Computed values

Q: What does HSE06 hybrid DFT give for the (1 0 0) face of ordered Cd0.75Zn0.25Te (P-43m, #215) (outermost layer half a plane of Cd, subsurface 2 Te, from the bulk band edges)?
A: The electron affinity is 3.76 eV.

Q: What does r2SCAN meta-GGA give for the (0 0 1) face of Rh2O3 (rhodium(III) oxide) (Pbcn, #60) (outermost layer half a plane of O, subsurface O and Rh, from the bulk band edges)?
A: The electron affinity is 5.39 eV.

Task: estimate the HSE06 hybrid DFT result for the (010) surface of TlCuHfS3 (Cmcm) (ending in Tl over 2 S, from the bulk band edges).
Answer: electron affinity 2.74 eV

Q: What does HSE06 hybrid DFT give for the (1 0 1) face of tetragonal sodium alanate (outermost layer Na, subsurface H, from the bulk band edges)?
A: The electron affinity is 0.63 eV.

Q: What does r2SCAN meta-GGA give for the (110) surface of Mg2HgZnS4 (I-42m) (ending in HgZnS2 over S, from the bulk band edges)?
A: The electron affinity is 4.52 eV.

Task: estimate the r2SCAN meta-GGA result for the (11-20) face of VS (vanadium monosulfide) (P6_3/mmc, #194) (outermost layer S, subsurface V, from the bulk band edges).
Answer: electron affinity 3.72 eV

Q: What does r2SCAN+rVV10 give for the (0001) face of Sb4SiTe7 (P-3m1, #164) (outermost layer Te, subsurface Sb, Te and Sb, from the bulk band edges)?
A: The electron affinity is 4.27 eV.

Task: estimate the r2SCAN+rVV10 result for the (010) surface of ScInS3 (Cmc21) (ending in S over InS, from the bulk band edges).
Answer: electron affinity 4.53 eV

Task: estimate the r2SCAN meta-GGA result for the (010) surface of Bi2O2S (Pnnm) (ending in half a plane of S over Bi, from the bulk band edges).
Answer: electron affinity 4.45 eV

Task: estimate the HSE06 hybrid DFT result for the (1 1 0) face of sulvanite-type copper tantalum sulfide (outermost layer half a plane of Cu2S2, subsurface CuTaS2, from the bulk band edges).
Answer: electron affinity 2.57 eV

Task: estimate the HSE06 hybrid DFT result for the (2 0 1) face of Ga2BaSb2 (Pnma, #62) (outermost layer Sb, subsurface Ba and Ga, from the bulk band edges).
Answer: electron affinity 3.46 eV

Task: estimate the r2SCAN+rVV10 result for the (010) surface of K3DyAs2S8 (C2/c) (ending in half a plane of K over KS2, from the bulk band edges) (remark: 4f levels left out).
Answer: electron affinity 2.77 eV

Q: What does r2SCAN meta-GGA give for the (0 0 1) face of double perovskite CaSr2TeO6 (outermost layer 2 O, subsurface CaTe, from the bulk band edges)?
A: The electron affinity is 1.61 eV.

Task: estimate the HSE06 hybrid DFT result for the (0001) face of LaSeF (lanthanum fluoride selenide) (P6_3/mmc, #194) (outermost layer half a plane of LaF, subsurface Se, from the bulk band edges).
Answer: electron affinity 1.99 eV

Q: What does HSE06 hybrid DFT give for the (1 0 0) face of A-site-ordered perovskite Fe4Cu3ErO12 (outermost layer half a plane of Fe, subsurface 2 O, from the bulk band edges) (remark: 4f levels left out)?
A: The electron affinity is 5.34 eV.

Q: What does HSE06 hybrid DFT give for the (0 0 1) face of NbRhCa2O6 (P2_1/c, #14) (outermost layer 2 O, subsurface RhNb, from the bulk band edges)?
A: The electron affinity is 3.35 eV.

Task: estimate the HSE06 hybrid DFT result for the (111) surface of half-Heusler ScNiBi (F-43m) (ending in Sc over Ni, from the bulk band edges).
Answer: electron affinity 3.14 eV

Task: estimate the HSE06 hybrid DFT result for the (1 1 0) face of Hg2GeSiP4 (I-4, #82) (outermost layer P, subsurface HgSi, from the bulk band edges).
Answer: electron affinity 4.07 eV

Task: estimate the r2SCAN meta-GGA result for the (2 1 0) face of cubic perovskite cesium strontium fluoride (outermost layer SrF2, subsurface CsF, from the bulk band edges).
Answer: electron affinity -0.17 eV

Q: What does r2SCAN+rVV10 give for the (01-18) surface of CdInPSe (R3m) (ending in CdInPSe over CdInPSe, from the bulk band edges)?
A: The electron affinity is 4.67 eV.

Q: What does r2SCAN+rVV10 give for the (1 1 1) face of InRbS2 (C2/c, #15) (outermost layer In, subsurface 2 Rb, from the bulk band edges)?
A: The electron affinity is 2.28 eV.

Task: estimate the HSE06 hybrid DFT result for the (1 1 -1) face of GaCuTeSe (Cc, #9) (outermost layer Te, subsurface Ga, from the bulk band edges).
Answer: electron affinity 3.87 eV

Q: What does HSE06 hybrid DFT give for the (010) surface of Sr2SnO4 (Cmce) (ending in O over Sr, from the bulk band edges)?
A: The electron affinity is 0.64 eV.

Q: What does r2SCAN+rVV10 give for the (1 1 0) face of Al2Sr5As6 (Pbam, #55) (outermost layer half a plane of Sr, subsurface As, from the bulk band edges)?
A: The electron affinity is 2.22 eV.

Q: What does HSE06 hybrid DFT give for the (0 1 0) face of Be2ZnTe3 (Cc, #9) (outermost layer ZnBeTe, subsurface Te, from the bulk band edges)?
A: The electron affinity is 2.87 eV.

Task: estimate the r2SCAN+rVV10 result for the (0 1 1) face of Pb6O10BN (Pmmn, #59) (outermost layer O, subsurface O, from the bulk band edges).
Answer: electron affinity 3.51 eV

Task: estimate the r2SCAN meta-GGA result for the (0 2 1) face of ordered Mg0.125Zn0.875O (Cm, #8) (outermost layer Zn4O4, subsurface MgZn3O4, from the bulk band edges).
Answer: electron affinity 4.72 eV

Q: What does HSE06 hybrid DFT give for the (1 0 -1) face of KHTeOF4 (P2_1, #4) (outermost layer half a plane of F, subsurface half a plane of F and Te, from the bulk band edges)?
A: The electron affinity is 1.67 eV.

Q: What does HSE06 hybrid DFT give for the (0 1 0) face of ScLiSiO4 (Pnma, #62) (outermost layer half a plane of Li, subsurface O, from the bulk band edges)?
A: The electron affinity is 1.39 eV.

Q: What does r2SCAN+rVV10 give for the (10-11) face of AlK3Cs6Sb4 (P6_3/mmc, #194) (outermost layer half a plane of K, subsurface half a plane of Sb, half a plane of K and Cs, from the bulk band edges)?
A: The electron affinity is 1.36 eV.

Task: estimate the r2SCAN+U result for the (10-10) face of NiZnSrF6 (P-31c, #163) (outermost layer 4 F, subsurface ZnNi, from the bulk band edges).
Answer: electron affinity 2.36 eV

Q: What does r2SCAN meta-GGA give for the (0 0 1) face of double perovskite RuGdSr2O6 (outermost layer 2 O, subsurface GdRu, from the bulk band edges)?
A: The electron affinity is 3.69 eV.